First-principles data

Q: What does transition-state theory on optB88-vdW//r²SCAN+rVV10 give for the reaction O-H* + Si3H8 → O-SiH(SiH3)2* + H2 on amorphous Al₂O₃ with 7.2 OH/nm² (1.11 nm² cell, gas at 10 Pa) (remark: r2SCAN+rVV10 missed its lab check on sticking probabilities; a higher saddle may lie on the way; one patch of a glass that a learned potential made; other bonds change too; the slab has a lower form)?
A: The log10 of the reverse rate constant in s⁻¹ (250 °C) is 0.1 and the log10 of the reaction probability per collision (250 °C) is -6.9.

Task: estimate the transition-state theory on r²SCAN+rVV10 result for the reaction AlMe3 → AlMe2* + Me* (AlMe3 = trimethylaluminium) at a full inhibitor layer of butanethiol (bound by BuSH → C4H9* + S* + ½ H2; 2.7 per nm²), less one molecule per cell, on clean (110) surface of tungsten (1.48 nm² cell, gas at 10 Pa) (remark: not checked against measurements; from a constrained structure, not a true saddle; with estimated vibrations).
Answer: log10 of the reverse rate constant in s⁻¹ (250 °C) 9.7 and log10 of the forward rate per site in s⁻¹, ignoring the reverse reaction (250 °C) 4.4

Q: What does transition-state theory on r²SCAN+rVV10 give for the reaction O-H* + RuO4 → O-RuO3(OH)* on amorphous HfO₂ with 6.7 OH/nm² (1.19 nm² cell, gas at 10 Pa) (remark: this method missed its lab check on sticking probabilities; one patch of a glass that a learned potential made)?
A: The log10 of the reverse rate constant in s⁻¹ (250 °C) is 9.5.

Q: What does transition-state theory on optB88-vdW//r²SCAN+rVV10 give for the reaction [C4H9S]* + MoCp2H2 → H* + [C4H9S]MoH(C5H5)2 (MoCp2H2 = bis(cyclopentadienyl)dihydridomolybdenum) at a full inhibitor layer of butanethiol (bound by BuSH → C4H9S* + ½ H2; 5.6 per nm²), less one molecule per cell, on bare TiN(100) (1.78 nm² cell, gas at 10 Pa) (remark: not checked against measurements; a higher saddle may lie on the way; from a constrained structure, not a true saddle; other bonds change too; the reference layer relaxed to a lower form; with estimated vibrations)?
A: The log10 of the reverse rate constant in s⁻¹ (250 °C) is 1.0.

Q: What does transition-state theory on rev-vdW-DF2//r²SCAN+rVV10 give for the reaction Mo(cht)(CO)3 → Mo(cht)(CO)2* + CO* (Mo(cht)(CO)3 = tricarbonyl(cycloheptatriene)molybdenum) on bare (001) face of TiSi₂ in the C54 structure (Strukturbericht notation) (1.57 nm² cell, gas at 10 Pa) (remark: this method missed its lab check on sticking probabilities; a lower, reacted state exists; a structure isn't fully relaxed; its electronic state is in doubt; other bonds change too; the slab has a lower form)?
A: The log10 of the reverse rate constant in s⁻¹ (250 °C) is 9.7.

Task: estimate the transition-state theory on rev-vdW-DF2//r²SCAN+rVV10 result for the reaction O-H* + MoOF4 → O-MoOF3* + HF at a full inhibitor layer of bis(dimethylamino)dimethylsilane (bound by SiMe2(NMe2)2 + H* → SiC4H12N* + C2H7N; 2.1 per nm²), less one molecule per cell, on amorphous SiO₂ with 4.1 OH/nm² (1.45 nm² cell, gas at 10 Pa) (remark: not checked against measurements; one patch of a glass that a learned potential made; the reference layer relaxed to a lower form; the slab has a lower form; with estimated vibrations).
Answer: log10 of the reverse rate constant in s⁻¹ (400 °C) 11.1, Arrhenius activation energy of desorption of the gaseous product (400 °C) 0.38 eV, log10 of the rate constant of desorption of the gaseous product in s⁻¹ (400 °C) 12.3 and log10 of the reaction probability per collision (400 °C) -6.0

Task: estimate the transition-state theory on optB88-vdW//r²SCAN+rVV10 result for the reaction C3H7Si* → C3H7* + Si* at a full inhibitor layer of trichloro(propyl)silane (bound by Si(nPr)Cl3 → SiC3H7* + 3 Cl*; 2.0 per nm²) on clean (110) surface of molybdenum (1.54 nm² cell) (remark: r2SCAN+rVV10 missed its lab check on layers' densities and losses; other bonds change too; the products may lie far above their lowest places).
Answer: log10 of the reverse rate constant in s⁻¹ (250 °C) 9.1

Task: estimate the transition-state theory on r²SCAN+rVV10 result for the reaction RuO4 → RuO3* + O* at a full inhibitor layer of iodoethane (bound by EtI → C2H4* + I* + ½ H2; 2.5 per nm²) on clean (0001) surface of ruthenium (1.57 nm² cell, gas at 10 Pa) (remark: not checked against measurements; from a constrained structure, not a true saddle; the inhibitors move aside, over an unknown barrier; with estimated vibrations).
Answer: log10 of the reverse rate constant in s⁻¹ (250 °C) 8.8 and log10 of the reaction probability per collision (250 °C) 0.0

Q: What does transition-state theory on rev-vdW-DF2//r²SCAN+rVV10 give for the reaction C4H9S* + NH3 → BuSH + NH2* at a full inhibitor layer of butanethiol (bound by BuSH → C4H9S* + ½ H2; 6.1 per nm²) on clean (111) surface of copper (1.48 nm² cell, gas at 10 Pa) (remark: r2SCAN+rVV10 missed its lab check on layers' densities and losses; a higher saddle may lie on the way)?
A: The log10 of the reverse rate constant in s⁻¹ (250 °C) is 12.8 and the log10 of the reaction probability per collision (250 °C) is -19.1.

Q: What does transition-state theory on ωB97M-V//r²SCAN+rVV10 give for the reaction C2H3O2* + H2O → AcOH + OH* at a full inhibitor layer of acetic acid (bound by AcOH + OH* → C2H3O2* + H2O; 3.9 per nm²) on amorphous Ta2O5 with 4.7 OH per nm² (1.27 nm² cell, gas at 10 Pa) (remark: r2SCAN+rVV10 missed its lab check on layers' densities and losses; one patch of a glass that a learned potential made; the reference surface relaxed to a lower form; the slab has a lower form)?
A: The log10 of the reverse rate constant in s⁻¹ (250 °C) is 13.0, the Arrhenius activation energy of desorption of the gaseous product (250 °C) is 1.34 eV, the log10 of the rate constant of desorption of the gaseous product in s⁻¹ (250 °C) is 5.0 and the log10 of the reaction probability per collision (250 °C) is -5.6.

Task: estimate the transition-state theory on rev-vdW-DF2//r²SCAN+rVV10 result for the reaction [C4H9S]* + MoCl5 → Cl* + [C4H9S]MoCl4 at a full inhibitor layer of butanethiol (bound by BuSH + OH* → C4H9S* + H2O; 5.6 per nm²) on Cu2O(100) with 5.6 bridging OH per nm² (a model of copper's native oxide) (1.43 nm² cell, gas at 10 Pa) (remark: not checked against measurements; a higher saddle may lie on the way; a surface atom is drawn up, over an unknown barrier; from a constrained structure, not a true saddle; includes a rearrangement of the surface; other bonds change too; the top may be a constrained point on the way into the layer; with estimated vibrations).
Answer: log10 of the reverse rate constant in s⁻¹ (400 °C) 6.2

Q: What does transition-state theory on rev-vdW-DF2//r²SCAN+rVV10 give for the reaction O-H* + HfCl4 → O-HfCl3* + HCl on (0001)-oriented hexagonal La₂O₃ with a hydroxyl-terminated surface carrying 10.0 OH sites per nm² (1.20 nm² cell, gas at 10 Pa) (remark: this method missed its lab check on sticking probabilities; a higher saddle may lie on the way; other bonds change too; the saddle may be that of another motion; the slab has a lower form; the surface has many forms, and lower ones may exist; with estimated vibrations)?
A: The log10 of the reverse rate constant in s⁻¹ (250 °C) is 10.5 and the log10 of the reaction probability per collision (250 °C) is 0.0.